Formula	Symmetry	System	Method	Remark	Result
TiCl adsorbed on Al-terminated Al3Ti(110) precovered with 10.7 C per nm²	-	1.4 nm² cell	optB88-vdW//rev-vdW-DF2	the same calculation in rev-vdW-DF2 missed its lab check on clean surfaces; the surface itself rearranges; an adsorbed state may be short-lived; the layer has a lower arrangement that the search missed; may include a further rebuilding of the surface	formation energy (against Ti(s), HCl(g) and H2(g)) -3.86 eV
vapor-phase oxidative addition (OA) step Mo(C$_{6}$H$_{6}$)(CO)$_{2}$ + HCl → MoH(C$_{6}$H$_{6}$)Cl(CO)$_{2}$	-	-	transition-state theory with Eckart tunneling on PW6B95-D3(BJ)//ωB97X-D3(BJ)	the same calculation in ωB97M-V missed its lab check on rates; in ωB97M-V at 300 °C it's limited by collisions, so only an upper bound; part of the path wasn't followed, so the barrier may be higher; overstated, as the saddle lies below the reactants; may be far slower at low pressure	log10 of the rate constant in cm³ molecule⁻¹ s⁻¹ (100 °C, high-pressure limit) -9.4; log10 of the rate constant in cm³ molecule⁻¹ s⁻¹ (200 °C, high-pressure limit) -9.4; log10 of the rate constant in cm³ molecule⁻¹ s⁻¹ (300 °C, high-pressure limit) -9.3; log10 of the rate constant in cm³ molecule⁻¹ s⁻¹ (400 °C, high-pressure limit) -9.3
Cd–Se bond cleavage in Cd(OH)(H$_{2}$O)$_{2}$-SeH (a cluster model of CdSe) by OH⁻ in aqueous solution	-	hydrolysis in 1 M etchant with 3 extra explicit solvent waters	ωB97M-V/C-PCM//B3LYP-D4	this method missed its lab check; the change with temperature is unreliable; the metal has fewer neighbors than in many solids, so may react far more easily than its film; the metal may hold too few waters; ωB97M-V's barriers on metals are below measured ones	log10 of the Eyring rate per bond in s⁻¹ (80 °C, 1 mol/L of etchant) 2.3
amorphous In-Ga oxide (In:Ga = 1:2)	-	In atom (bonded to 6 O; 3.79 Å from the defect) at an O vacancy holding two H (charge +2; as one H on metal and a hydroxyl; the missing O was bonded to 3 Ga; nearest metals Ga at 2.0 Å, Ga at 2.1 Å, Ga at 2.3 Å, Ga at 2.8 Å and Ga at 3.1 Å)	LAK on r2SCAN geometries	such values missed their lab check, which had only other elements; a learned potential made the glass	quadrupole coupling C_Q of ¹¹⁵In -247 MHz
CoSi$_{2}$ (cobalt disilicide)	Fm$\bar{3}$m	vacancy-mediated migration of scandium, Sc_Co + V_Co start, lowest-energy pair with Sc on the Si site, rich limits from the elemental phases or spontaneous vacancy formation, competing phases ignored	PBEsol on r2SCAN geometries	the same calculation in r2SCAN missed its lab check; diffusion in real samples may be far faster	activation energy of diffusion with equilibrium vacancies (Co-rich) 3.10 eV; activation energy of diffusion with equilibrium vacancies (Si-rich) 1.37 eV
Sb/Ti(0001) (single adatom, B step, triangular microfacet)	-	-	transition-state theory on RPBE with PBEsol's prefactor	the same calculation in r2SCAN+rVV10 missed its lab check on barriers	rate per path of hopping along the step's foot (25 °C) 8.1e+07 s⁻¹; rate per path of hopping along the step's foot (100 °C) 6.4e+08 s⁻¹; rate per path of hopping along the step's foot (250 °C) 6.7e+09 s⁻¹; rate per path of hopping along the step's foot (400 °C) 2.5e+10 s⁻¹
MgO	Fm-3m	B on Mg's site next to Ti on Mg's site, charge 0, spin 3/2, about C1 symmetry, nucleus: O with 4 Mg at 1.97 to 2.08 Å and 1 Ti at 2.08 Å, 2.08 Å from the atom with the most spin	DD-PBE0 on HSE06 geometries	a state with opposed spins is lower; the ground state is unsure	isotropic ¹⁷O hyperfine coupling a -12.3 MHz; axial ¹⁷O hyperfine coupling b (A∥ = a + 2b) -2.70 MHz; quadrupole coupling eQVzz/h of ¹⁷O 2.16 MHz; net spin on the atom (in its Voronoi cell) 0.069 electrons
bare Al(111)	-	band of the Al-N stretch of N bonded to Al and two C (mixed with the symmetric N-C stretch of CH3 bonded to N; one mode per cell) at the reacting site after the step SiMe3(NMe2) → SiMe3* + NMe2*, 1.1 nm² cell	rev-vdW-DF2	not checked against measurements; the product may have lower forms	infrared intensity (per cell, field normal to the surface) 1.3 km/mol
3C-SiC	F-43m	interstitial N, charge +1, 2 unpaired electrons	r2SCAN + T-matrix	not checked against measurements; the defect's scattering is probably a little low; a charged defect's resonance can depend on the cell's size; leaves out scattering by the defect's spin or reorientation	lowest resonant phonon-scattering frequency (sharp or broad, from the scattering phase shifts) 6.8 THz
bare Pd(111)	-	ordered monolayer of the phosphonic acid C8H19O3P (R-PO(OH)2 → RPO3H* + ½ H2, R = octyl), 5.09 molecules per nm², 1 per cell	rev-vdW-DF2	r2SCAN+rVV10's magnetism here may be an artefact	number of gauche bonds in the tails 0 per cell; mean number of bonds to the surface 2 per molecule; mean bond length from the molecule's O to the surface's Pd 2.14 Å
Si–Ge bond cleavage in SiH$_{2}$F-GeH$_{3}$ (a cluster model of SiGe) by F⁻ in aqueous solution	-	3 additional explicit water molecules, 1 M etchant, associative mechanism	DLPNO-CCSD(T)/CBS//B3LYP-D4 plus ωB97M-V/SMD solvation	this method missed its lab check	Gibbs energy of the second transition state relative to the separated reactants (Si-Ge breaks, 25 °C) 34.9 kJ/mol; Gibbs energy of the second intermediate relative to the separated reactants (with the bond broken and a new group on the center, 25 °C) 31.1 kJ/mol
aqueous [NbO(C$_{2}$HO$_{4}$)(C$_{2}$O$_{4}$)(H$_{2}$O)$_{2}$] complex	-	distorted pentagonal bipyramidal, singlet, ligand bound by 4 carboxyl O, protonated at carboxyl O; ligand, in any protonation state: oxalate	ωB97M-V/SMD//B3LYP-D4 with no outer waters	-	lowest Wiberg bond order from Nb to the ligand's carboxyl O 0.19; highest Wiberg bond order from Nb to the ligand's carboxyl O 0.55; Wiberg bond order from Nb to oxo 1.99; lowest Wiberg bond order from Nb to water 0.33; highest Wiberg bond order from Nb to water 0.37
4-layer GaSe with AbbA CaaC BccB CbbC stacking	-	site letters run upward through the stack, cations lowercase and anions uppercase	optB86b-vdW	not checked against measurements; sensitive to the choice of valence shells	interlayer binding energy (per interface) 18.68 meV/Å²
clean Cr$_{2}$O$_{3}$(01$\bar{1}$2) surface	-	reaction Cr(HCOO)3* + 3 H* (on O) → Cr vacancy holding 3 H + Cr(HCOO)3(g) at a top Cr atom (originally bonded to 5 O), in-plane supercell area: 1.32 nm2	RPBE//r2SCAN+rVV10	not checked against measurements; a state may be metastable; the last uptake includes an O atom's return to its site	desorption energy of the etch product 2.56 eV
SiHI$_{2}$ adsorbed on the PF$_{3}$-precovered Si-terminated Mo$_{3}$Si(110) surface (3.7 PF$_{3}$/nm²)	-	periodic surface cell of 1.35 square nanometres	rev-vdW-DF2	the layer rearranges into a higher form than its reference, and a lower one may exist; an adsorbed state may be short-lived	shortest bond from adsorbate I to surface Mo 2.98 Å; shortest bond from adsorbate I to surface Si 3.09 Å; shortest bond from adsorbate Si to surface Mo 2.51 Å; longest I-Si bond length within the adsorbate 2.71 Å; Si-H bond length within the adsorbate 1.49 Å
Si vacancy with added H near the interface of pseudomorphic Si0.75Ge0.25 on Si(001)	-	in the silicon, 3.4 Å away from interface 1	DFT-HSE06	one site in one model; one charge is only metastable; this method missed its lab check	transition level above valence band of Si0.75Ge0.25 (+1/0) -0.09 eV; transition level above valence band of Si0.75Ge0.25 (-1/-2) 0.95 eV